Within r2SCAN+rVV10//rev-vdW-DF2, the conversion of adsorbed MoO(OH)Cl₂ and adsorbed hydrogen into adsorbed MoOCl₂ and adsorbed H₂O on Mo(110) (remark: the same calculation in rev-vdW-DF2 missed its lab check; the saddle is only one stage's, and another may be higher; DFT didn't follow the whole path; further bonds break past the saddle) is found to have an activation barrier with respect to the separately adsorbed reactants of 1.61 eV.

the reaction AlCl* + H* → Al* + HCl* on Al-terminated Al3Ti(110) was studied in RPBE//rev-vdW-DF2, where its activation barrier with respect to the separately adsorbed reactants equals 1.91 eV.

the reaction RuCl4* + SiH3* → RuCl3* + SiH3Cl* on Ru/Si-terminated CsCl-type RuSi(110) was studied in r2SCAN+rVV10//rev-vdW-DF2 (remark: the same calculation in rev-vdW-DF2 missed its lab check; the saddle is only one stage's, and another may be higher; DFT didn't follow the whole path), where its activation barrier with respect to the separately adsorbed reactants equals 0.50 eV.

the conversion of adsorbed CH₂CHCHCO and adsorbed oxygen into adsorbed CHCHCHCO and adsorbed OH on Rh(211) was studied in r2SCAN+rVV10//rev-vdW-DF2 (remark: the same calculation in rev-vdW-DF2 missed its lab check; the slab's lower magnetic state isn't used), where its activation barrier with respect to the separately adsorbed reactants equals 1.24 eV.

the reaction Cu(acac)* + O* → Cu(CH3C(O)CHC(CH2)O)* + OH* on Cu(111) (acac: acetylacetonate) was studied in rev-vdW-DF2 (remark: this method missed its lab check), where its activation barrier with respect to the separately adsorbed reactants equals 0.64 eV.

Within r2SCAN+rVV10//rev-vdW-DF2, the reaction WO2Cl2* + H* → WO2Cl* + HCl* on Si-terminated tetragonal WSi2(112) (remark: the same calculation in rev-vdW-DF2 missed its lab check) is found to have an activation barrier with respect to the separately adsorbed reactants of 1.98 eV.

Within rev-vdW-DF2, the conversion of adsorbed WO₂Cl₂ and adsorbed boron into adsorbed WO₂Cl and adsorbed BCl on W(110) (remark: this method missed its lab check; a pose with a barely broken bond is lower) is found to have an activation barrier with respect to the separately adsorbed reactants of 0.49 eV.

Within r2SCAN+rVV10//rev-vdW-DF2, the conversion of adsorbed Ru(C₂H₅)F₄ and adsorbed hydrogen into adsorbed RuF₄ and adsorbed C₂H₆ on Ru(0001) (remark: the same calculation in rev-vdW-DF2 missed its lab check; only an estimate, as no saddle converged) is found to have an activation barrier with respect to the separately adsorbed reactants of 1.14 eV.